First-principles data

r2SCAN+rVV10 with HSE06 band edges run on h-BN [P63/mmc, hexagonal], interstitial copper (remark: a lower state may be missing) finished: zero phonon line (hole capture at charge 0) = 4.13 eV, relaxation energy (hole capture at charge 0) = 1.15 eV, mean phonon energy (hole capture at charge 0) = 85 meV, classical barrier to nonradiative capture (hole capture at charge 0) = 1.93 eV, emission width at 300 K (hole capture at charge 0) = 0.77 eV